Within r²SCAN+rVV10, a substitutional lead impurity at the scandium site in NiAs-type ScTe (1 of 24 replaced) is found to have a DOS within ~0.4 eV of E<sub>F</sub> of 0.741 states/eV per atom.